Calculated properties

Al diffusion along the Σ19 (331)[1-10] symmetric tilt grain boundary in fcc Cu | RPBE (remark: the same calculation in r2SCAN missed its lab check) | energy difference between substitutional Al and the most stable state of Al there: 0.00 eV | energy of the Al_Cu–V_Cu pair relative to the most stable Al state there: 0.64 eV | E(Al interstitial or interstitialcy) − E(most stable Al state there): 0.70 eV
Al hopping along the coincidence-site interface of Ir(111) with Si-terminated cubic 3C-SiC(111), matched at 4:3 surface cells, rotated by 30°, SiC strained by 1.9% and 1.9% | r²SCAN (remark: this method missed its lab check; an idealized interface) | energy difference between substitutional Al and the most stable state of Al there: 0.00 eV | energy of the Al_Ir–V_Ir pair relative to the most stable Al state there: 1.21 eV